Simulation summary

* intermetallic Sc3IrGa2 [P4/mmm]: DFT-r2SCAN (remark: elastically unstable) elastic stiffness C11 109 GPa, elastic stiffness C12 122 GPa, elastic stiffness C13 91.7 GPa, elastic stiffness C33 122 GPa, elastic stiffness C44 79.1 GPa, elastic stiffness C66 78.6 GPa
* Nb6P2N [C2/m]: DFT-r2SCAN elastic stiffness C11 278 GPa, elastic stiffness C12 175 GPa, elastic stiffness C13 172 GPa, elastic stiffness C22 338 GPa, elastic stiffness C23 140 GPa, elastic stiffness C33 405 GPa